{"compound": "SrCaSn6", "space_group": "R-3m", "system": "(10-11) surface plane, 11.5 Å thick", "method": "r2SCAN", "density of states within about 0.2 eV of the Fermi level [states/eV per atom]": 0.367}
{"compound": "BaAsF", "space_group": "C2/m", "system": "(010) surface plane, 6.7 Å thick", "method": "HSE06", "electron affinity [eV]": 1.91}
{"compound": "RbNaCuSb", "space_group": "P21/m", "method": "HSE06", "hole mass (harmonic mean over directions) [m_e]": 0.388}
{"compound": "BaMg2As2", "space_group": "I4/mmm", "system": "(100) surface, 12.9 Å film", "method": "LDA", "electron affinity [eV]": 3.65}
{"compound": "Hf3Zr7Ga3Sb3", "space_group": "P-62m", "system": "neutral Ga-on-Hf antisite, 32-atom cell, from the pure elements", "method": "r2SCAN", "formation energy [eV]": 1.61}
{"compound": "W4Sn2TeS7Se4", "space_group": "P1", "system": "far pair", "method": "r²SCAN+rVV10", "lattice constant a [Å]": 9.229, "lattice constant b [Å]": 9.478, "lattice constant c [Å]": 9.483, "shortest distance between the two Te atoms [Å]": 4.663}
{"compound": "L10 AuCu", "space_group": "P4/mmm", "method": "r²SCAN+rVV10", "density of states within about 0.4 eV of the Fermi level [states/eV per atom]": 0.262}
{"compound": "W5Mo2C7", "space_group": "P-6m2", "method": "PET-OMAD-S (machine-learned potential)", "shear modulus (Hill average) [GPa]": 242.9, "Young's modulus (Hill average) [GPa]": 593.4, "elastic constant C11 [GPa]": 625.8, "elastic constant C12 [GPa]": 183.5, "elastic constant C13 [GPa]": 196.8, "elastic constant C33 [GPa]": 816.7}
{"compound": "Co2Pd", "space_group": "P-62m", "system": "(10-10) surface plane, 15.5 Å thick", "method": "HSEsol", "calculated band gap [eV]": 0.00}
{"compound": "V3Cr4", "space_group": "R3m", "system": "(11-20) surface plane, 10.1 Å thick", "method": "HSE06", "density of states within about 0.2 eV of the Fermi level [states/eV per atom]": 0.655}
{"compound": "Mg3Sc4Ru", "space_group": "P4/mmm", "system": "(110) surface plane, 9.1 Å thick", "method": "BEEF-vdW", "remark": "doubtful: it includes the strain energy of another functional's geometry", "surface energy [J/m2]": 1.26}
{"compound": "Fe2CoPtNi8", "space_group": "P2/m", "method": "PBEsol+DMFT", "largest lasting moment of a d shell in the paramagnet [μB]": 2.466, "largest instantaneous moment of a d shell [μB]": 2.715}